formula, system, method, remark, result
"TiN(111) covered by a complete O layer continuing the N sublattice, with H on one third of the O atoms", "reaction Ru(acac)2(CO)2 → Ru(acac)2(CO)* + CO (Ru(acac)2(CO)2 = bis(acetylacetonato)dicarbonylruthenium), at a gas pressure of 10 Pa, in a 1.62 nm² simulation cell", transition-state theory on rev-vdW-DF2//r2SCAN+rVV10, this method missed its lab check on sticking probabilities; the saddle may be that of another motion; with estimated vibrations, log10 of the forward rate constant from the adsorbed state (s⁻¹) at 250 °C -7.0
clean NiAl (110) facet, "reaction [C4H9S]* + Ru(EtCp)2 → EtCp* + [C4H9S]Ru(EtCp) (Ru(EtCp)2 = bis(ethylcyclopentadienyl)ruthenium) at a full inhibitor layer of butanethiol (bound by BuSH → C4H9S* + ½ H2; 6.5 per nm²), less one molecule per cell,, supercell area of 0.92 nm²", optB88-vdW//r2SCAN+rVV10, "not checked against measurements; a lower path may exist; an inhibitor lifts off the surface, over an unknown barrier; from a constrained structure, not a true saddle; the reference layer relaxed to a lower form", TS energy relative to separated reactants 5.23 eV; transition-state energy relative to the adsorbed state 6.26 eV
bare W(110), "triisobutylaluminium adsorbed on a full inhibitor layer of butanethiol (bound by BuSH → C4H9S* + ½ H2; 6.1 per nm²), 1.48 nm² cell, gas at 10 Pa", transition-state theory on optB88-vdW//r2SCAN+rVV10, not checked against measurements; with estimated vibrations, "log10 of the equilibrium fractional coverage of the molecular (non-dissociated) precursor state at 250 °C, ignoring its reactions -8.9"
a-Al2O3 with an OH site density of 7.2 sites/nm², "reaction O-H* + MoO2(acac)2 → O-MoO2(acac)* + Hacac (MoO2(acac)2 = bis(acetylacetonato)dioxomolybdenum) at a full inhibitor layer of aniline (bound by aniline + OH* → C6H6N* + H2O; 4.5 per nm²), less one molecule per cell,, at a gas pressure of 10 Pa, in a 1.11 nm² simulation cell", transition-state theory on HSE06-D3(BJ)//r2SCAN+rVV10, "not checked against measurements; a higher saddle may lie on the way; crowded by its periodic images; from a constrained structure, not a true saddle; one patch of a glass that a learned potential made; the slab has a lower form; the top may be a constrained point on the way into the layer; with estimated vibrations", log10 of the forward rate constant from the adsorbed state (s⁻¹) at 250 °C -27.7